According to DFT-r2SCAN, Ni₂Mg₅Ca [Immm] has an average volume of calcium atoms by Bader partitioning of 16.5 Å³, an average volume of magnesium atoms by Bader partitioning of 10.8 Å³ and an average volume of nickel atoms by Bader partitioning of 47.5 Å³.

According to r2SCAN+rVV10 shifted to the HSE06 gap, KSnC₂O₄F [P2₁/c] has a direct optical absorption onset E_onset at 1 μm⁻¹ of 3.82 eV, a theoretical absorption onset relative to the band gap of 0.13 eV, a direct optical absorption onset E_onset at 10 μm⁻¹ of 4.00 eV, a direct-transition absorption coefficient α(589 nm) of 0.00 per μm and an ideal PCE at 0.5 μm absorber thickness (direct transitions only) of 0.2 %.

According to r2SCAN+rVV10, MnLa₂BaSe₅ [I4/mcm] has a bulk-to-shear modulus ratio of 1.97, a longitudinal speed of sound of 3.90 km s⁻¹, a sound velocity v_T (shear mode) of 2.14 km s⁻¹, an average acoustic velocity of 2.39 km s⁻¹, a Debye characteristic temperature of 236 K and a κ_min of 0.50 W/(m·K).

At the DFT-r2SCAN level, RaTiP₂O₈ [C2/m] shows a b-axis hole mass m_h,b of 1.3 m₀, a [101̄] hole mass of 3.6 m₀ and a m_h* at 3° from [101] of 15 m₀.

At the DFT-r2SCAN level, ZrHfAs₂ [P6₃mc] shows a density of electronic states at ε_F of 0.32 per eV per atom.

According to r2SCAN+rVV10, CsCl-type YSb [Pm-3m] has a σ_abs/V for a small spherical nanoparticle in water at λ = 400–700 nm of 11 μm²/μm³ and a σ_abs/V for a small spherical nanoparticle in water at λ = 700–1350 nm of 13 μm²/μm³.

According to DFT-r2SCAN, W6Co6C [Fd-3m] has a shortest W–C bond length of 2.15 angstrom and a distance between nearest cobalt atoms of 2.34 angstrom.

According to DFT-r2SCAN, Hf₄N₅ [I4/m] has a ħω_p of 3.67 eV, a root-mean-square Fermi velocity of 6.32 ×10⁵ m/s, a product of electrical resistivity ρ and carrier mean free path λ of 23.6 ×10⁻¹⁶ Ω m², a lowest Drude plasma frequency of 3.49 eV, a maximum plasma frequency of 4.00 eV and a ρλ product along the best axis of 20.8 ×10⁻¹⁶ Ω m².

According to r2SCAN+rVV10, NpCuBa₂S₅ [Cmc2₁] has an average QTAIM charge of Ba of 1.47 e, an average QTAIM charge of Cu of 0.54 e, an average QTAIM charge of Np of 1.99 e and an average QTAIM charge of S of -1.10 e.

According to DFT-r2SCAN, Ru₃NiP₈ [P2/m] has an ε_2^inter(3 eV) of 16 and an ε_2^inter(5 eV) of 18.

At the DFT-r2SCAN level, RhNiMg₄La₂ [Amm2] shows a reflectivity at 450 nm of 57 %, a reflectivity at 550 nm of 59 %, a reflectivity at 633 nm of 58 % and a reflectivity at 650 nm of 57 %.

At the r2SCAN+rVV10 level, CeCaTl₂Se₄ [P2/m] shows a density-of-states mass of conduction electrons of 19 m₀, an effective conduction band density of states (300 K) of 2.2e+21 cm^-3, an energy separation to the next conduction band of 0.01 eV, a hole effective mass m_p* of 0.68 m₀, a hole DOS mass m_dh of 0.79 m₀ and a N_V (300 K) of 1.8e+19 cm^-3.

According to r2SCAN+rVV10, AsTeS3 [P21/c] has a S 3p electron count per atom (filled states) of 4.4 and an occupied S 3p band center relative to the valence band maximum of -3.42 eV.

At the r2SCAN+rVV10 level, C₁₆H₁₃NO₂S [Cc] shows a conduction-band effective mass at 14° from the normal to the (001) plane of 1.5 m₀, an effective electron mass at 14° to the a direction of 7.7 m₀ and an electron effective mass along b of 37 m₀.

According to DFT-HSE06, AlGaNiO₄ [Imma] has a theoretical bandgap energy of 3.80 eV.

According to DFT-r2SCAN, Au₄PdLa [P6̄m2] has a resistivity–mean free path product along the worst axis of 20.5 ×10⁻¹⁶ Ω m².

At the DFT-r2SCAN level, HoNi4Cd [F-43m] shows an ε_2^inter(3 eV) of 9.6 and an ε_2^inter(5 eV) of 7.6.

At the DFT-r2SCAN level, BaO [P6₃/mmc] shows a r2SCAN band gap before spin-orbit correction of 2.74 eV. In experiments on BaO (Fm-3m), the band gap is 4.2 eV (single crystal).

According to DFT-r2SCAN, Al [Pm3̄n] has an E_form of 0.09 eV atom⁻¹.

At the DFT-r2SCAN level, SnIrZr₆ [Pm3̄] shows a L* value of 84, a colour parameter a* of 4, a yellowness (b*) of 4 and a CIELAB chroma C* of 6.

According to r2SCAN+rVV10, CuYBaSe₃ [Cmcm] has a zz component of the Ba electric-field-gradient tensor in its principal axis system of 1.65 ×10²¹ V/m², a quadrupole asymmetry parameter for barium of 0.35, a magnitude of e²qQ/h at the Ba site of 9.44 MHz, a frequency of the uppermost Ba NQR line of 4.81 MHz, a zz component of the Y electric-field-gradient tensor in its principal axis system of 1.11 ×10²¹ V/m² and a quadrupole asymmetry parameter for yttrium of 0.43.

At the DFT-r2SCAN level, Mg2IrZn [Pmmn] shows a volume per atom of 15.6 Å^3/atom.

According to DFT-r2SCAN, BaAgIn2 [R-3m] has an ε_2^inter(0.5 eV) of 56, an ε_2^inter(0.75 eV) of 34, an ε_2^inter(1 eV) of 18, an ε_2^inter(1.25 eV) of 13, an ε_2^inter(1.5 eV) of 10 and an ε_2^inter(2 eV) of 8.5.

According to DFT-r2SCAN, Al₄Ba₇Ge₉ [Fmm2] has an elastic stiffness constant C44 of 31.1 GPa, an elastic stiffness constant C55 of 27.1 GPa and an elastic stiffness constant C66 of 30.9 GPa.